Computed values

An O atom (bonded to 1 In, 1 Ga and 1 Zn; 3.49 Å from the defect) at interstitial H (charge +1; as a hydroxyl; nearest metals Ga at 2.6 Å, In at 2.8 Å, Ga at 2.9 Å, Zn at 3.0 Å and Zn at 3.4 Å) in amorphous InGaZnO4 with a low mass density of 4.75 g cm⁻³ was studied in LAK on r²SCAN geometries (remark: such values missed their lab check; a learned potential made the glass), where its ¹⁷O quadrupole coupling C_Q (eQV_zz/h) equals 4.36 MHz. An O atom (bonded to 3 In and 1 Zn; 2.70 Å from the defect) at interstitial H (charge -1; as a hydroxyl; nearest metals In at 2.5 Å, In at 2.7 Å, Ga at 2.8 Å, In at 2.8 Å and In at 2.9 Å) in amorphous multicomponent oxide with In, Ga and Zn cations in a mole ratio of 2:2:1 was studied in LAK on r²SCAN geometries (remark: such values missed their lab check; a learned potential made the glass; metals trap two of the electrons, and in HSE06 such forms are almost never as stable as charge +1), where its ¹⁷O quadrupole coupling C_Q (eQV_zz/h) equals 1.61 MHz. An O atom (bonded to 1 In and 3 Zn at 1.92 to 2.34 Å) in amorphous multicomponent oxide with In, Ga and Zn cations in a mole ratio of 1:1:2 (quenched sample no. 5, free of defects) was studied in r²SCAN with semicore states (remark: such values missed their lab check; a learned potential made the glass), where its ¹⁷O quadrupole coupling C_Q (eQV_zz/h) equals 3.38 MHz. An O atom (bonded to 1 In and 3 Zn; 3.09 Å from the defect) at an O vacancy holding one H (charge +1; as H on metal; the missing O was bonded to 4 Zn; nearest metals Zn at 1.7 Å, Zn at 2.0 Å, Zn at 2.4 Å, Zn at 2.6 Å and Zn at 3.4 Å) in indium zinc oxide (amorphous, 1 In per 3 Zn) was studied in DFT (r2SCAN) (remark: such values missed their lab check; a learned potential made the glass; includes a lasting rearrangement of the glass), where its ¹⁷O quadrupole coupling C_Q (eQV_zz/h) equals -2.36 MHz and its electric field gradient asymmetry parameter equals 0.44. An O atom (bonded to 1 Ga and 2 Zn at 1.84 to 1.97 Å) in amorphous Ga-Zn oxide (Ga:Zn = 1:2) (defect-free, quenched sample 1) was studied in r²SCAN with semicore states (remark: such values missed their lab check; a learned potential made the glass), where its ¹⁷O quadrupole coupling C_Q (eQV_zz/h) equals 4.10 MHz. Within HSE06 on r²SCAN geometries, an O atom (bonded to 2 In and 1 Ga at 1.84 to 2.26 Å) in amorphous multicomponent oxide with In, Ga and Zn cations in a mole ratio of 1:2:1 (quenched sample no. 2, free of defects) (remark: such values missed their lab check; a learned potential made the glass; the sign means little, as η is near 1) is found to have a ¹⁷O quadrupole coupling C_Q (eQV_zz/h) of 4.08 MHz. Within HSE06 on r²SCAN geometries, an O atom (bonded to 3 In and 1 Zn; 3.30 Å from the defect) at an O vacancy (charge +2; the missing O was bonded to 1 In, 1 Ga and 2 Zn; nearest metals Zn at 1.9 Å, Ga at 2.0 Å, In at 2.0 Å, Zn at 2.7 Å and Zn at 3.7 Å) in amorphous multicomponent oxide with In, Ga and Zn cations in a mole ratio of 2:1:1 (remark: such values missed their lab check; a learned potential made the glass; includes a lasting rearrangement of the glass) is found to have a ¹⁷O quadrupole coupling C_Q (eQV_zz/h) of 1.89 MHz. An O atom (bonded to 4 In at 2.15 to 2.42 Å) in amorphous In-Ga-Zn oxide (In:Ga:Zn = 10:1:1) (defect-free, quenched sample 3) was studied in LAK on r²SCAN geometries (remark: such values missed their lab check; a learned potential made the glass), where its ¹⁷O quadrupole coupling C_Q (eQV_zz/h) equals 2.73 MHz. An O atom (bonded to 1 Ga and 3 Zn; 3.28 Å from the defect) at an O vacancy (charge 0; the missing O was bonded to 4 Zn; nearest metals Zn at 1.6 Å, Zn at 1.7 Å, Zn at 1.8 Å, Zn at 1.9 Å and Zn at 2.7 Å) in amorphous multicomponent oxide with In, Ga and Zn cations in a mole ratio of 1:3:6 was studied in HSE06 on r²SCAN geometries (remark: such values missed their lab check; a learned potential made the glass), where its ¹⁷O quadrupole coupling C_Q (eQV_zz/h) equals -2.68 MHz.